Computed values

compound & space group & functional & remark & result \\
\hline
Pb3Ge7 & R3m & SCAN & doubtful: it includes the strain energy of another functional's geometry & heat of formation 0.18 eV/atom \\
Sc₂PtPdBi₂ & R3m & SevenNet-0 (machine-learned potential) & - & bulk modulus B0 93 GPa \\